r²SCAN+U gives GaTi3O6 (space group Pmma) a ΔHf of -2.94 eV/atom.
r²SCAN gives Gd2RuO5 (space group C2) a ΔHf of -2.70 eV/atom.
r²SCAN predicts that OsBeSi (space group Pnma) has a ΔHf of -0.46 eV/atom.
r²SCAN gives Hf2V5Ni3 (space group Pmma) a ΔHf of -0.23 eV/atom.
r²SCAN+rVV10 predicts that AlHfF7 (space group P21/c) has a ΔHf of -4.02 eV/atom.
As measured, CuFeO2 (hexagonal) has a formation enthalpy of -513 kJ/mol (298 K). r²SCAN+U gives CuFeO2 (space group R-3m) a ΔHf of -1.27 eV/atom.
r²SCAN predicts that CaCuMgVSe4 (space group P-1) has a ΔHf of -1.24 eV/atom.
r²SCAN gives MgSi5 (space group Cm) a ΔHf of 0.01 eV/atom.
r²SCAN gives Li2AuF6 (space group P42/mnm) a ΔHf of -2.03 eV/atom.
r²SCAN+rVV10 predicts that ScSn3Bi5 (space group P-6m2) has a ΔHf of 0.02 eV/atom.
r²SCAN+U predicts that MgCoO2 (space group P3m1) has a ΔHf of -2.08 eV/atom.
HSE06 gives W3O5 (space group Pnnm) a ΔHf of -1.73 eV/atom.
r²SCAN+rVV10 predicts that Cr2SnBi4 (space group P-1) has a ΔHf of 0.08 eV/atom.
r²SCAN+rVV10 predicts that VSe5 (space group C2221) has a ΔHf of -0.34 eV/atom.
r²SCAN predicts that Sr4CaSi2 (space group P21/m) has a ΔHf of -0.40 eV/atom.
r²SCAN predicts that CaSn2Se4F2 (space group C2/m) has a ΔHf of -1.45 eV/atom.